compound & system & theory & remark & result \\
\hline
strontium–silver neutral-atom pair in isolation & energetically most favorable electronic state identified & scalar-relativistic r²SCAN & - & energy difference ΔE between the second-lowest and lowest electronic configurations found at a separation of 0.35 Å 0.07 eV; energy difference ΔE between the second-lowest and lowest electronic configurations found at a separation of 0.4 Å 0.20 eV; energy difference ΔE between the second-lowest and lowest electronic configurations found at a separation of 0.45 Å 0.01 eV; energy difference ΔE between the second-lowest and lowest electronic configurations found at a separation of 0.5 Å 0.22 eV; energy difference ΔE between the second-lowest and lowest electronic configurations found at a separation of 0.6 Å 0.40 eV; energy difference ΔE between the second-lowest and lowest electronic configurations found at a separation of 0.7 Å 0.56 eV \\
rutile TiO2 with 1 Be for Ti and 2 interstitial H in 8 formula units & lowest arrangement found, stress-free, space group P1, the ideal rutile cell's axes a ≤ b & PBEsol on r²SCAN+rVV10 geometries & this method missed its lab check; the rutile cell is partly reconstructed & optical dielectric constant ε_opt (E ∥ a) 6.14; electronic dielectric constant ε∞ along b 6.15; ε∞ along c 6.75 \\
amorphous indium gallium zinc oxide with an atomic ratio of In:Ga:Zn = 1:3:2 & Zn atom (neighbours O at 1.90, 1.96, 2.02, 2.10 and 2.13 Å; nearest metal Ga at 2.73 Å; 3.67 Å from the defect) at interstitial H (charge 0; as H on metal; nearest metals Zn at 1.6 Å, In at 2.2 Å, Ga at 2.5 Å, Ga at 3.1 Å and Ga at 3.2 Å) & HSE06 on r²SCAN geometries & a learned potential made the glass; the structure isn't a minimum in HSE06; this form is never the stable one in HSE06 & s-like net spin within the atom's PAW radius -0.010 electrons; p contribution to the atom's net spin in its projector augmented-wave (PAW) sphere -0.001 electrons; d component of the site-projected spin magnetisation (PAW sphere) 0.058 electrons \\
rutile GeO2 & silicon-vacancy pair (Si(Ge)–V(Ge)), minimum-energy configuration at every charge state & r2SCAN & not checked against measurements & relaxation volume ΔV_rel of the -2 charge state, Fermi energy at the valence band edge 0.7 Å^3; relaxation volume for q = -2, EF at the CBM -15.8 Å^3 \\